With r2SCAN, we obtain for CaScRuO6 (space group P-31c) a spin wave stiffness of 554 meV Å² and an exchange stiffness of 1.9 pJ/m.
Calculations on Zr4CoAl (space group P4/mcc, no. 124) with r2SCAN+SOC yield an orbital moments (spins along c, Zr) of -0.006 μB and an orbital moments (spins along c, Co) of 0.025 μB.
With r2SCAN, we obtain for the Mössbauer hyperfine parameters of 197Au in SrLaAuSi3 (space group Fmmm, no. 69) a quadrupole splitting (Au) of 3.52 mm/s, a field gradient Vzz (Au) of 33.2 ×10²¹ V/m² and a field gradient's asymmetry (Au) of 0.04.
With r2SCAN, we obtain for Zr6MnAu2 (space group P-62m, no. 189) a quadrupole coupling size (Au) of 406 MHz and a highest NQR line (Au) of 203 MHz.
Calculations on the Mössbauer hyperfine parameters of 197Au in Ba2AuS (space group Pmmn, no. 59) with r2SCAN+rVV10 yield a quadrupole splitting (Au) of 1.23 mm/s, a field gradient Vzz (Au) of 11.1 ×10²¹ V/m² and a field gradient's asymmetry (Au) of 0.51.
Calculations on Sr2CeIrO6 (space group P2_1/c, no. 14) with r2SCAN yield a field gradient Vzz (Ir) of -24.9 ×10²¹ V/m² and a field gradient's asymmetry (Ir) of 0.09.
Calculations on GaAlP2 (space group P-4m2, no. 115) with r2SCAN yield a rms displacement along one axis at 298 K (Ga) of 0.083 Å, a rms displacement along one axis at 298 K (Al) of 0.082 Å and a rms displacement along one axis at 298 K (P) of 0.078 Å.
With GW (G₀W₀@HSE06), we obtain for BiCuS (space group P1) a calculated least direct gap of 0.24 eV, a quasiparticle weight at valence top of 0.68 and a quasiparticle weight at conduction bottom of 0.71.
With r2SCAN+rVV10 with HSE06 band edges, we obtain for F vacancy in NbOF3 (space group Cmcm) (site 8g at 0.22 0.29 0.25) (remark: further charges may be stable) a transition level below conduction band (+1/0) of 0.17 eV.
Calculations on A-site-ordered perovskite calcium copper titanate (at 300 K) with r2SCAN yield a frequency below which heat is carried in 100 nm grains (50%) of 124 cm-1 and a frequency below which heat is carried in 100 nm grains (90%) of 300 cm-1.
With r2SCAN+SOC, we obtain for Mn2C (space group Pbcn) a magnetic anisotropy constant of 0.25 MJ/m³, a magnetic anisotropy energy of 0.024 meV per magnetic atom, a magnetic anisotropy field of 0.31 T, a magnetic hardness parameter of 0.28 and a bound on the energy product of 417 kJ/m³.
Calculations on a H interstitial in Cd2SiAs4 (space group Pnma, no. 62) with HSE06 yield a transition level above valence band (+1/-1) of 0.25 eV and a transition level below conduction band (+1/-1) of 0.52 eV.
With r2SCAN, we obtain for AuInO2 (space group P6_3/mmc, no. 194) a field gradient Vzz (Au) of -28.4 ×10²¹ V/m², a field gradient's asymmetry (Au) of 0.00, a quadrupole coupling size (Au) of 376 MHz and a highest NQR line (Au) of 188 MHz.
With r2SCAN+rVV10, we obtain for Fm-3m ThN(100) on C2/c SrAl4O7(001) an interface dipole of -1.18 eV.
Calculations on a Mg substitutional on Sc in ScAl3N4 (space group Cm, no. 8) (in the growth that favours it most) with r2SCAN with HSE06 band edges yield a formation energy with Fermi level at valence band top (charge 0) of 1.02 eV.
Calculations on Cs2PdI6 (space group I4/mmm, no. 139) with r2SCAN+rVV10 shifted to the HSE06 gap yield a direct absorption at 589 nm of 30 per μm.
Calculations on Ba2BiInS5 (space group Cmc2_1, no. 36) with r2SCAN+rVV10 yield a rms displacement along one axis at 0 K (Ba) of 0.040 Å, a rms displacement along one axis at 0 K (Bi) of 0.036 Å, a rms displacement along one axis at 0 K (In) of 0.041 Å and a rms displacement along one axis at 0 K (S) of 0.055 Å.
Calculations on the Mössbauer hyperfine parameters of 189Os in α-osmium tetraphosphide (space group P2_1/c, no. 14) with r2SCAN yield a quadrupole coupling (Os) of 19.86 mm/s, a field gradient Vzz (Os) of 27.9 ×10²¹ V/m² and a field gradient's asymmetry (Os) of 0.44.
Calculations on a Si substitutional on vanadium in brannerite-type zinc metavanadate (space group C2/m, no. 12) (in the growth that favours it most) with r2SCAN with HSE06 band edges yield a formation energy with Fermi level at valence band top (charge +2) of 0.36 eV, a formation energy with Fermi level at valence band top (charge 0) of 2.63 eV and a formation energy with Fermi level at valence band top (charge -1) of 3.92 eV.
Calculations on Ti6IrBi2 (space group P-62m, no. 189) with r2SCAN+SOC yield a magnetic anisotropy constant of 1.28 MJ/m³ and a magnetic anisotropy energy of 0.46 meV per magnetic atom.
With r2SCAN, we obtain for Y6Pd5Pt (space group Cmmm, no. 65) a field gradient Vzz (Pt) of -1.27 ×10²¹ V/m² and a field gradient's asymmetry (Pt) of 0.05.
With r2SCAN+SOC, we obtain for Cr4Ru (space group I4/m) a magnetic anisotropy constant of -2.16 MJ/m³ and a magnetic anisotropy energy of -0.22 meV per magnetic atom.
Calculations on Ca3Al2Ge3O12 (space group Ia-3d) (at 300 K) with r2SCAN yield a frequency below which heat is carried in 100 nm grains (50%) of 101 cm-1 and a frequency below which heat is carried in 100 nm grains (90%) of 226 cm-1.
Calculations on Cu2CdSiTeSe3 (space group Cm, no. 8) with r2SCAN yield a rms displacement at 298 K (Cu, a) of 0.136 Å, a rms displacement at 298 K (Cu, b) of 0.133 Å, a rms displacement at 298 K (Cu, c) of 0.139 Å, a rms displacement at 298 K (Cd, a) of 0.124 Å, a rms displacement at 298 K (Cd, b) of 0.131 Å and a rms displacement at 298 K (Cd, c) of 0.135 Å.
Calculations on Fe5Al3 (space group Cmmm) with r2SCAN+SOC yield a magnetic anisotropy constant of 0.12 MJ/m³ and a magnetic anisotropy energy of 0.015 meV per magnetic atom.
With r2SCAN+rVV10, we obtain for the Mössbauer hyperfine parameters of 189Os in OsSe2Cl12 (space group Fdd2, no. 43) a quadrupole coupling (Os) of 23.18 mm/s, a field gradient Vzz (Os) of 32.5 ×10²¹ V/m² and a field gradient's asymmetry (Os) of 0.62.
Calculations on CuAuGa2S4 (space group I-4, no. 82) with r2SCAN yield a quadrupole coupling size (Au) of 45.0 MHz and a highest NQR line (Au) of 22.5 MHz.
Calculations on a substitutionally disordered alloy of CuInxB1−xSe2 (x = 0.625) (space group I-42d, no. 122) with HSE06 yield a calculated gap bowing of 1.83 eV.
With r2SCAN with hybrid band edges, we obtain for the a-Nb0.8Y0.2O2.3/ML WSe2 interface (remark: a learned potential made the glass; this method failed its lab check) an electron barrier of -0.102 eV.
Calculations on RuPt8 (space group I4/mmm, no. 139) with r2SCAN+SOC yield a magnetic anisotropy constant of 1.02 MJ/m³, a magnetic anisotropy energy of 0.87 meV per magnetic atom, a magnetic anisotropy field of 5.6 T, a magnetic hardness parameter of 2.46 and a bound on the energy product of 42 kJ/m³.
With r2SCAN, we obtain for the a-Al0.8Si0.2O1.6/4H-SiC interface (remark: a learned potential made the glass) an insulator density of 2.727 g/cm³ and an insulator's optical permittivity of 2.516.
Calculations on KPbFeOF6 (space group P21/m) with r2SCAN+U yield an electrons per atom (filled shells, K 3p) of 6.0, a band centre from the valence band top (filled shells, K 3p) of -10.54 eV, an electrons per atom (filled shells, Pb 6s) of 1.9, a band centre from the valence band top (filled shells, Pb 6s) of -4.35 eV, an electrons per atom (filled shells, Pb 6p) of 0.6 and a band centre from the valence band top (filled shells, Pb 6p) of -3.48 eV.